First-principles data

(101̄0)-oriented Li₂NiPt₃ surface (#189) by r2SCAN => specific surface energy 1.57 J m⁻²
(112̄0)-oriented OsSi₇ surface (#148) by r2SCAN => specific surface energy 1.34 J m⁻²
(310)-oriented Si₃Y₄ surface (#220) by r2SCAN => specific surface energy 1.37 J m⁻²
(010)-oriented Mn₃O₁₀Sr₄ surface (#64) by r²SCAN+U => specific surface energy 0.88 J m⁻²
(311)-oriented GaMg₂Pt surface (#216) by r2SCAN (remark: perhaps lowered by a distortion) => specific surface energy 0.73 J m⁻²
CdIn2PbP4 (I-4), (100) surface by r²SCAN+rVV10 (remark: may be polar) => specific surface energy 0.87 J m⁻²
(101)-oriented B₄Co₄CuFeNi₂ surface (#6) by r2SCAN => specific surface energy 2.68 J m⁻²
(202̄3)-oriented Ru₃Sc₂Si surface (#194) by r2SCAN => specific surface energy 2.05 J m⁻²